{"compound": "corundum-type In₂O₃", "space_group": "R3̄c", "system": "+2.25% shear strain between [1-100] and [11-20]", "method": "HLE16", "remark": "doubtful", "directionally averaged hole effective mass (harmonic mean) [m_e]": 2.022}
{"compound": "Ba₂TiGeO₆", "space_group": "P4/mmm", "method": "PBEsol", "remark": "doubtful", "directionally averaged hole effective mass (harmonic mean) [m_e]": 1.100}
{"compound": "CsHg2AlTe4", "space_group": "I222", "method": "PBEsol+D3(BJ)", "remark": "doubtful: it relaxed to a cell whose proportions differ from the given one's by over 8%", "directionally averaged hole effective mass (harmonic mean) [m_e]": 0.449}
{"compound": "GaN", "space_group": "P4₂/mnm", "method": "mTASK", "directionally averaged hole effective mass (harmonic mean) [m_e]": 0.585, "observed": "GaN (wurtzite, P63mc): hole mass = 0.8 m_e (approximate)"}
{"compound": "Ga₂F₃", "space_group": "C2/m", "system": "at 16 GPa", "method": "PBEsol", "directionally averaged hole effective mass (harmonic mean) [m_e]": 1.012}
{"compound": "NaSrSbCl₆", "space_group": "P312", "system": "on the lattice of NaCaSbCl6", "method": "LDA", "directionally averaged hole effective mass (harmonic mean) [m_e]": 1.168}
{"compound": "Ga2AlPAs2", "space_group": "P3m1", "method": "PBEsol+D3", "directionally averaged hole effective mass (harmonic mean) [m_e]": 0.163}
{"compound": "TiSn₄S₁₀", "space_group": "P3̄m1", "method": "r²SCAN+rVV10", "directionally averaged hole effective mass (harmonic mean) [m_e]": 1.445}
{"compound": "C₁₆H₁₁IO", "space_group": "P1", "method": "r²SCAN+D4", "directionally averaged hole effective mass (harmonic mean) [m_e]": 2.519}
{"compound": "CsAu", "space_group": "Pm3̄m", "system": "at 4 GPa", "method": "rev-vdW-DF2", "directionally averaged hole effective mass (harmonic mean) [m_e]": 0.088}
{"compound": "Be3Cd3SeTe5", "space_group": "P3m1", "system": "on the lattice of Be3Zn3SeTe5", "method": "SCAN+rVV10", "directionally averaged hole effective mass (harmonic mean) [m_e]": 0.389}
{"compound": "BiSbSe₃", "space_group": "P2₁/m", "method": "PBEsol", "remark": "doubtful", "directionally averaged hole effective mass (harmonic mean) [m_e]": 0.404}
{"compound": "C₇H₆N₄O", "space_group": "P1̄", "method": "LDA", "directionally averaged hole effective mass (harmonic mean) [m_e]": 4.239}
{"compound": "C18H12N4", "space_group": "P-1", "system": "at 1 GPa", "method": "SCC-DFTB+LJ (tight binding)", "remark": "doubtful", "directionally averaged hole effective mass (harmonic mean) [m_e]": 2.113}
{"compound": "2H-YCuO₂", "space_group": "P6₃/mmc", "system": "+2.4% biaxial strain in the (10-10) plane, other dimensions held", "method": "MVS", "remark": "doubtful", "directionally averaged hole effective mass (harmonic mean) [m_e]": 1.977}
{"compound": "C10F4N4S4", "space_group": "P21/c", "system": "on the lattice of C10H4N4S4", "method": "HSE03", "remark": "doubtful", "directionally averaged hole effective mass (harmonic mean) [m_e]": 2.472}
{"compound": "C₂HgN₂Se₂", "space_group": "C2/m", "method": "r²SCAN+D3(BJ)", "directionally averaged hole effective mass (harmonic mean) [m_e]": 0.981}
{"compound": "C₁₀F₈N₂", "space_group": "P2₁/c", "method": "MS-PBEl", "remark": "doubtful", "directionally averaged hole effective mass (harmonic mean) [m_e]": 2.900}
{"compound": "C14H12Br4", "space_group": "P-1", "system": "at 0.5 GPa", "method": "r²SCAN+D3(BJ)", "remark": "doubtful", "directionally averaged hole effective mass (harmonic mean) [m_e]": 1.640}
{"compound": "C₄H₇I₂NTe₂", "space_group": "Cc", "method": "PBEsol", "remark": "doubtful", "directionally averaged hole effective mass (harmonic mean) [m_e]": 3.211}
{"compound": "Ti₂RuNiBi₂", "space_group": "I4̄2d", "method": "BLYP", "directionally averaged hole effective mass (harmonic mean) [m_e]": 0.701}
{"compound": "Ba2SnI6", "space_group": "R-3m", "method": "r2SCAN", "remark": "doubtful", "directionally averaged hole effective mass (harmonic mean) [m_e]": 1.364}
{"compound": "ScSiSe3", "space_group": "P-31m", "method": "r²SCAN+D3(BJ)+SOC", "directionally averaged hole effective mass (harmonic mean) [m_e]": 1.555}
{"compound": "ordered Mg₀.₂Zn₀.₈S₀.₂Te₀.₈", "space_group": "I4̄m2", "method": "LDA", "directionally averaged hole effective mass (harmonic mean) [m_e]": 0.235}